Computed values

DFT (r2SCAN) gives K4Ag3O6 (C2/m, no. 12) an electrons per atom (filled shells, K 3p) of 5.9, a band centre from the valence band top (filled shells, K 3p) of -13.54 eV, an electrons per atom (filled shells, Ag 4d) of 9.2, a band centre from the valence band top (filled shells, Ag 4d) of -5.11 eV, an electrons per atom (filled shells, O 2p) of 5.0 and a band centre from the valence band top (filled shells, O 2p) of -3.02 eV.
hybrid DFT (HSE06) predicts that MgMnInCl5 (C2/c, no. 15) has a sizes of the largest moments within atomic spheres (Mn) of 4.35 μB.
DFT (r2SCAN) predicts that V12Zn3Al (Pmmm, no. 47) has a largest spin moment within a sphere of 1.19 μB, a mean spin splitting in the top 1 eV of filled states of 0.027 eV, a mean spin splitting in the bottom 1 eV of empty states of 0.035 eV, a largest spin polarisation of a current of 6 % and a best other order less best altermagnet of 0.0 meV per magnetic atom.
DFT (r2SCAN) gives Sc3Co7Al2 (R-3m) a volume of 13.8 Å³/atom.
r²SCAN+rVV10 predicts that BaSrMgCl6 (P-31c, no. 163) has a mean Bader basin volume (Ba) of 28.2 Å³, a mean Bader basin volume (Sr) of 18.8 Å³, a mean Bader basin volume (Mg) of 5.5 Å³ and a mean Bader basin volume (Cl) of 35.7 Å³.
DFT (r2SCAN) gives LaMg2Au2Sn2 (R-3m, no. 166) a states at Fermi level with spin-orbit coupling of 0.28 per eV per atom.
r²SCAN+rVV10 predicts that RbSrLaBr6 (P-31c, no. 163) has a distance to the next valence band of 0.00 eV.
DFT (r2SCAN) gives Nb3O5 (Cc, no. 9) an electrons per atom (filled shells, Nb 4d) of 3.1, a band centre from the valence band top (filled shells, Nb 4d) of -3.99 eV, an electrons per atom (filled shells, O 2p) of 4.9 and a band centre from the valence band top (filled shells, O 2p) of -5.56 eV.
DFT (r2SCAN) gives full-Heusler Rh2MnPb a mean Bader basin volume (Rh) of 17.7 Å³, a mean Bader basin volume (Mn) of 11.3 Å³ and a mean Bader basin volume (Pb) of 17.6 Å³.
DFT (r2SCAN) predicts that Sr4Ca3Ag2 (C2/m, no. 12) has a field gradient Vzz (Ag) of 3.32 ×10²¹ V/m² and a field gradient's asymmetry (Ag) of 0.39.
DFT (r2SCAN) gives Ca2(SO3)(SO4) (P-1, no. 2) a mean electron mass of 2.10 m_e.
DFT (r2SCAN) gives Cu3Au8In2 (Cmmm, no. 65) a resistivity times mean free path along worst axis of 13.8 ×10⁻¹⁶ Ω m².